Calculated properties

According to r2SCAN meta-GGA, PrNi (space group Cmcm) (remark: metallic, and in good metals electrons carry most of the heat) has a bulk over shear modulus of 3.92, a longitudinal sound speed of 3.35 km/s, a transverse sound speed of 1.46 km/s, a mean sound speed of 1.65 km/s, a Debye temperature of 174 K and a minimum lattice thermal conductivity of 0.44 W/(m K). According to r2SCAN meta-GGA, Hf3Ni2CuZn3 (space group P-62m, no. 189) (remark: metallic, and in good metals electrons carry most of the heat) has a bulk over shear modulus of 2.29, a longitudinal sound speed of 4.60 km/s, a transverse sound speed of 2.42 km/s, a mean sound speed of 2.70 km/s, a Debye temperature of 325 K and a minimum lattice thermal conductivity of 0.86 W/(m K). At the r2SCAN meta-GGA level, Ti5Sn2C3 (space group R-3m) (remark: metallic, and in good metals electrons carry most of the heat) shows a bulk over shear modulus of 1.41, a longitudinal sound speed of 7.15 km/s, a transverse sound speed of 4.32 km/s, a mean sound speed of 4.77 km/s, a Debye temperature of 591 K and a minimum lattice thermal conductivity of 1.5 W/(m K). According to r2SCAN+rVV10, C22H36MnN6O12 (space group P-1, no. 2) has a bulk over shear modulus of 2.22, a longitudinal sound speed of 4.20 km/s, a transverse sound speed of 2.23 km/s, a mean sound speed of 2.49 km/s, a Debye temperature of 364 K and a minimum lattice thermal conductivity of 1.2 W/(m K). According to r2SCAN+rVV10, Cd2ZnSe2S (space group Cmc2_1, no. 36) has a bulk over shear modulus of 3.25, a longitudinal sound speed of 4.04 km/s, a transverse sound speed of 1.89 km/s, a mean sound speed of 2.13 km/s, a Debye temperature of 216 K and a minimum lattice thermal conductivity of 0.51 W/(m K). According to r2SCAN meta-GGA, CrPt6Au (space group P4/mmm, no. 123) (remark: metallic, and in good metals electrons carry most of the heat) has a bulk over shear modulus of 3.60, a longitudinal sound speed of 4.10 km/s, a transverse sound speed of 1.85 km/s, a mean sound speed of 2.08 km/s, a Debye temperature of 250 K and a minimum lattice thermal conductivity of 0.70 W/(m K). According to r2SCAN meta-GGA, NaClO2 (space group C2/c, no. 15) has a bulk over shear modulus of 1.94, a longitudinal sound speed of 4.27 km/s, a transverse sound speed of 2.36 km/s, a mean sound speed of 2.63 km/s, a Debye temperature of 319 K and a minimum lattice thermal conductivity of 0.83 W/(m K). According to r2SCAN meta-GGA, Sr2Pd3PtGa4 (space group P-4m2, no. 115) (remark: metallic, and in good metals electrons carry most of the heat) has a bulk over shear modulus of 5.39, a longitudinal sound speed of 3.73 km/s, a transverse sound speed of 1.44 km/s, a mean sound speed of 1.63 km/s, a Debye temperature of 179 K and a minimum lattice thermal conductivity of 0.50 W/(m K).